Simulation summary

HSE predicts that S_O–S_O in monoclinic gallium oxide (q = +1, S = 1/2, 3-fold and 3-fold coordinated O sites with mean Ga–O distances of 1.91 and 1.91 Å, approximate Ci symmetry) (remark: this charge is never the stable one) has a total gallium spin population of 0.10 electrons, a total oxygen spin population of 0.16 electrons and a total sulfur spin population of 0.74 electrons.